## Tl4IrS4 (C2/m)
GGA-PBEsol results
mean distance from the Tl site to its first shell of neighbours: 3.300 Å